Computed values

[rev-vdW-DF2] α-cristobalite SiO2(101) with a surface NH2 density of 4.9 nm⁻², band of the N-H stretch of weakly hydrogen-bonded NH2 bonded to Hf and Si (the lower in wavenumber of 2 such; one mode per cell) at the reacting site after the step N-H* + Hf(NEtMe)4 → N-Hf(NEtMe)3* + HNEtMe, in-plane cell area of 1.6 nm² (remark: one of several forms of this termination; the product may have lower forms): average interatomic distance in the bonds that stretch = 1.040 Å
[r²SCAN+rVV10] Si(001)-2×1 with adsorbed H on all spectator sites, band of the symmetric Ge-H stretch of GeH2 bonded to Ge and Si (one mode per cell) at the reacting site after the step Ge2H6(g) → Ge2H5* + H* (at the two atoms of one dimer (bare Si and bare Si)), in-plane cell area of 2.4 nm² (remark: the product may have lower forms): average interatomic distance in the bonds that stretch = 1.537 Å, Cartesian interatomic force constant along the bond = 15.2 eV/Å²